Formula; Symmetry; Functional; Wavelength (dip in reflectance) [nm]; Reflectance (dip in reflectance) [%]
Ti6Sn2C; P-3m1; DFT-r2SCAN; 410; 41
Ba6PtAu5; Cmmm; DFT-r2SCAN; 570; 27
Ba5Pt5Zn2; C2/m; DFT-r2SCAN; 480; 41
V8Mo3; C2/m; DFT-r2SCAN; 420; 54
ZrNb4S8; P6_3/mmc; DFT-r2SCAN; 450; 35
Sc2Ga3Al; Fmmm; DFT-r2SCAN; 560; 50
Ba2Zn7In; P-4m2; DFT-r2SCAN; 720; 62
Ca3Ni7Zn2; R-3m; DFT-r2SCAN; 390; 39